Simulation summary

| Crystal | Symmetry | Case | Method | Result |
|---|---|---|---|---|
| ZnAlON | I41md | (110) surface | r²SCAN | ionization energy 4.71 eV |
| CRu3V | Pm-3m | - | r²SCAN | maximum atomic magnetic moment μ_max 1.67 Bohr magnetons; μ_0M_s 0.15 T; modulus of the electron spin polarization P(E_F) 69 %; lowest energy among non-FM spin configurations, referenced to FM 17 meV per magnetic atom |